Simulation summary

crystal & space group & system & functional & remark & isotropic hyperfine interaction with the ²⁹Si nucleus [MHz] & anisotropic part b of the silicon-29 hyperfine interaction (where A∥ = a + 2b) [MHz] \\
\hline
diamond cubic Si & Fd-3m & Au on Si's site next to interstitial C, charge -2, spin 1/2, about Cs symmetry, nucleus: Si with 1 C at 1.86 Å, 3 Si at 2.30 to 2.49 Å and 1 Au at 2.42 Å, 1.86 Å from the atom with the most spin & DD-PBE0 on HSE06 geometries & another electronic state than HSE06's; the isotropic part lacks core polarization & 21.7 & 0.18 \\